Simulation summary

compound	space group	case	method	remark	result	measured
As2B3InP2	Cm	-	HSE06	-	atomic volume 15.6 Å³/atom	-
Pd4W	I4/m	-	PBEsol	without LO-TO splitting	highest phonon wavenumber at q = 0 (without LO–TO splitting) 226 cm-1	-
Sn4GeSe5	I4	-	PBEsol	-	lowest optical phonon frequency at Γ (imaginary shown as negative) 25.69 cm-1	-
Cu3Au-type MnNi3	-	[110] axis strained by +2%, remaining dimensions unchanged	MVS	-	density of states N(E) averaged over approximately EF ± 0.2 eV 0.743 states/eV per atom; Fermi velocity averaged over the Fermi surface 3.451 10⁵ m/s; spin polarisation of the electronic states near the Fermi level -58.30 %; max. atomic spin moment ms 3.578 Bohr magnetons	unstrained MnNi3 (Pm-3m): ordered moment 3.18 μB (for Mn, ordered alloy, average Mn moment)
Po3SeS5	P1	-	r2SCAN+D3(BJ)	-	reciprocal of the direction-averaged inverse hole effective mass 0.295 mₑ; maximum zone-centre vibrational frequency of the computational cell 435.4 cm-1; mixing energy relative to PoSe2 and PoS2 in the C2/m structure 4.009 meV/atom	-
GeIrLiZr	F-43m	-	r²SCAN	-	conduction-band effective mass 0.48 mₑ	-
AlMn3Si2	Cmmm	using the Mn3Ga2Al cell parameters	PET-OMat-S (machine-learned potential)	-	lowest optical phonon frequency at Γ (imaginary shown as negative) 177.4 cm-1	-
ordered In0.8Al0.2P0.2As0.8	Imm2	-	r²SCAN	-	conduction-band effective mass 0.05 mₑ	-
CuIr2Mg3	Cmmm	-	PBEsol	-	density of states N(E) averaged over approximately EF ± 0.2 eV 0.237 states/eV per atom; isotropic shear modulus μ (Hill approximation) 63.03 GPa; modulus of elasticity (Hill average) 162.3 GPa; Poisson's ratio from the Hill-averaged bulk and shear moduli 0.287; vL (polycrystal) 4.637 km/s; transverse sound velocity vt of the polycrystalline aggregate 2.533 km/s	-
AlIrMnPt	F-43m	-	r²SCAN	-	total magnetic moment per atom 1.24 μ_B/atom	-
Br2Cl3IRb2S	Fmm2	using the Cs2SICl3Br2 cell parameters	r²SCAN	without LO-TO splitting	highest phonon wavenumber at q = 0 (without LO–TO splitting) 312 cm-1	-
ordered In0.5Ga0.25Al0.25P	P3m1	under 4 GPa	PBEsol+SOC	without LO-TO splitting	highest phonon wavenumber at q = 0 (without LO–TO splitting) 457 cm-1	-
CoMo4Nb	Cmm2	(001) plane strained biaxially by +2.4%	PET-MAD-S 1.6 (machine-learned potential)	without LO-TO splitting	highest phonon wavenumber at q = 0 (without LO–TO splitting) 223 cm-1	-
Al2LaNi	Cmcm	-	HISS	-	calculated band gap 0.00 eV	-
InSn2Te3	C2/m	-	TM	-	density of states N(E) averaged over approximately EF ± 0.4 eV 0.367 states/eV per atom	-
Cu3NiP4Ru4	P-43m	-	r²SCAN	without LO-TO splitting	highest phonon wavenumber at q = 0 (without LO–TO splitting) 422 cm-1	-
Cd4SnS5	Imm2	-	HSE06	-	calculated direct band gap 2.163 eV	-
Al2CuNi	P4/mmm	-	BEEF-vdW	-	c13 119.9 GPa; c33 172.7 GPa; c44 108.4 GPa; Poisson's ratio from the Hill-averaged bulk and shear moduli 0.307; vL (polycrystal) 6.157 km/s; transverse sound velocity vt of the polycrystalline aggregate 3.249 km/s	-
RbKLi2Te2	P4mm	-	GAM	doubtful	reciprocal of the direction-averaged inverse hole effective mass 0.933 mₑ	-
B2 CoFe	Pm-3m	-2.4% biaxial strain in the (110) plane	PBEsol	-	lowest optical phonon frequency at Γ (imaginary shown as negative) 249.4 cm-1	-
ordered Hg0.2Zn0.8S0.6Te0.4	Imm2	-	HSE06	-	calculated band gap 1.16 eV	-
Ni3W	P6_3/mmc	-	PBEsol	-	lowest optical phonon frequency at Γ (imaginary shown as negative) 99.91 cm-1; e-ph resistivity at 300 K (I ∥ ab) 28.22 uOhm cm; c-axis resistivity due to electron-phonon scattering at 300 K 73.26 uOhm cm; electron-phonon coupling constant λ 0.379; electron MFP at 300 K 4.536 nm	-
ordered Hf0.5Ti0.5SnS2Se2	P1	-	rVV10	doubtful: it relaxed to a cell whose proportions differ from the given one's by over 8%	atomic volume 24.6 Å³/atom	-
ordered In0.5Ga1.5SSe2	P1	-	HSE06	-	D_calc 4.530 g/cm³; average nearest-neighbor distance 2.328 Å; a-axis length 6.760 Å; lattice constant b 6.766 Å; lattice constant c 6.884 Å; mean bond length at the Ga site for 4-fold coordination 2.399 Å	-